Simulation summary

We ran r²SCAN on O substituting for N at the Σ13 (510)[001] symmetric tilt grain boundary in rock-salt TiN (substituting on the most open N site, one solute atom per 0.91 nm²) (remark: not checked against measurements) and found that its solute segregation energy, referenced to a substitutional site in bulk TiN (negative values favour segregation) is -0.28 eV.
When the aqueous cleavage of the Si-C bond of SiF3-CH2OH (a cluster model of a low-k film, as made or after a plasma) by water (3 further explicit waters, in pure water, associative path) is calculated with PBE0-D3(BJ)/SMD//B3LYP-D4 (remark: this method missed its lab check), the Gibbs free energy of the reactant complex relative to the separated reactants at 25 °C is 13.9 kJ mol⁻¹, the ΔG<sub>TS1</sub> referenced to the separate reactants (Si–O bond making and H transfer, T = 25 °C) is 52.7 kJ mol⁻¹, the G(adduct intermediate) − G(separated reactants) at 25 °C is 5.7 kJ mol⁻¹, the ΔG of TS2 relative to the separated reactants (Si–O formation, Si–C cleavage and H transfer, 25 °C) is 125.9 kJ mol⁻¹ and the relative free energy of the product complex (PC) at 25 °C, with the sum of the isolated reactants set to zero is -89.8 kJ mol⁻¹.
When the reaction Si-C + HBr → Si-Br + H-C of one molecule with one Si-C bond in hydrogenated amorphous silicon carbide (SiC:H) with 42% H (modelled as Si40C44H60) (mean over 3 typical bonds) is calculated with r²SCAN+rVV10 (remark: this method missed its lab check on reaction energies; the glass is a bond-switching model; many such bonds gave no path), the overall reaction energy from the free gas molecule and guest-free glass to the product (negative if downhill) is 1.31 eV.
We ran RPBE//r²SCAN+rVV10 on the reaction NH2* → NH* + H* (ligand's decomposition on a metal; following NH3 → NH2* + H) on Ta(110) clean surface (in-plane supercell area 1.23 nm²) (remark: not checked against measurements) and found that its forward activation energy is 0.21 eV and its E<sub>a</sub>,rev is 1.73 eV.